DFT results

Formula & Symmetry & Theory & Result \\
\hline
CaFe2O4-type NaRu$_{2}$O$_{4}$ & - & r²SCAN & shear modulus 70.3 GPa; Young's modulus 186 GPa; Poisson ratio 0.32; density 6.46 g/cm³; hydrostatic bulk modulus 173 GPa; universal anisotropy index 0.11 \\
LiCo$_{5}$S$_{8}$ & F$\bar{4}$3m & r²SCAN & mean Bader charge (Li) 0.86 e; mean Bader charge (Co) 0.81 e; mean Bader charge (S) -0.62 e \\
RaAl$_{2}$Si$_{2}$O$_{8}$ & P$\bar{3}$ & r²SCAN & distance to the next valence band 0.00 eV \\
Cu$_{3}$In & Pmmn & r²SCAN & states at the Fermi level per eV per atom of its element (Cu 3d) 0.10; states at the Fermi level per eV per atom of its element (In 5s) 0.096; states at the Fermi level per eV per atom of its element (In 5p) 0.48 \\
Sr$_{3}$RhC$_{4}$ & C2/m & r²SCAN & colour CIELAB (L*) 60; colour CIELAB (a*) -3; colour CIELAB (b*) 0.00; colour CIELAB (C*) 3 \\
InZr$_{4}$S$_{8}$ & R$\bar{3}$m & r2SCAN+rVV10 & shear modulus 24.1 GPa; Young's modulus 51.5 GPa; Poisson ratio 0.07; density 3.78 g/cm³; hydrostatic bulk modulus 10.5 GPa; universal anisotropy index 5.4 \\
TmFe4Ge2 & P42/mnm, tetragonal & r²SCAN & mean Bader basin volume (Tm) 15.4 Å³; mean Bader basin volume (Fe) 13.0 Å³; mean Bader basin volume (Ge) 18.5 Å³ \\
Sc3Co2Zn9 & Immm & r²SCAN & magnetic moment 0.0 μB per atom \\
Na$_{2}$ZnSi & Cmcm & r²SCAN & absorption of a small sphere in water (400 to 700 nm) 10 μm²/μm³; absorption of a small sphere in water (700 to 1350 nm) 1.5 μm²/μm³ \\
Sc2ZrZn3 & P-3m1 & r²SCAN & states at the Fermi level per eV per atom of its element (Sc 3d) 1.02; states at the Fermi level per eV per atom of its element (Zr 4d) 1.11; states at the Fermi level per eV per atom of its element (Zn 3d) 0.018 \\
Sc$_{3}$Rh$_{2}$Cu & P4/mmm & r²SCAN & wavelength (dip in reflectance) 420 nm; reflectance (dip in reflectance) 30 % \\
RbCaZnCl$_{5}$ & C2/c & r2SCAN+rVV10 & field gradient Vzz (Rb) 4.57 ×10²¹ V/m²; field gradient's asymmetry (Rb) 0.33; quadrupole coupling size (Rb) 14.7 MHz; highest NQR line (Rb) 7.51 MHz; field gradient Vzz (Ca) -3.27 ×10²¹ V/m²; field gradient's asymmetry (Ca) 0.26 \\
CaCrP4O12 & C2/c & HSE06 & calculated band gap 4.0 eV \\
Ti$_{5}$Ge$_{2}$Sb$_{2}$ & Cmce & r²SCAN & nearest neighbours (Ti–Ge) 2.61 Å; nearest neighbours (Ti–Sb) 2.78 Å \\
Na$_{2}$TlSbS$_{4}$ & P$\bar{4}$2$_{1}$c & r2SCAN+rVV10 shifted to the HSE06 gap & onset of direct absorption at 1 per μm 2.93 eV; calculated onset above band gap 0.22 eV; onset of direct absorption at 10 per μm 3.07 eV; direct absorption at 589 nm 0.00 per μm; efficiency of an ideal solar cell 0.5 μm thick by direct absorption 4.9 % \\
MgPtAl & P$\bar{6}$2m & r²SCAN & electrons per atom (filled shells, Pt 5d) 9.3; band centre from the Fermi level (filled shells, Pt 5d) -3.95 eV; electrons per atom (filled shells, Al 3p) 2.5; band centre from the Fermi level (filled shells, Al 3p) -3.92 eV \\